baddeleyite-type HfO2, Ba-for-Hf substitution neighboring a S-for-O substitution, q = 0, 3-fold coordinated O site, host O–Hf bond lengths 2.04–2.14 Å; r2SCAN (remark: such values missed their lab check, which had only other elements); initial-state Hf 4f core-level shift ΔE_B with respect to the perfect crystal for the atom at 2.7 Å from the defect centre: 0.31 eV; initial-state Hf 4f core-level shift ΔE_B with respect to the perfect crystal for the atom at 2.9 Å from the defect centre: 0.31 eV; initial-state Hf 4f core-level shift ΔE_B with respect to the perfect crystal for the atom at 3.2 Å from the defect centre: -0.12 eV